First-principles data

Formula  Space group  Functional  Computed smallest direct gap [eV]
Ra<sub>2</sub>SiO<sub>4</sub>  P3m1, no. 156  HSE06  2.88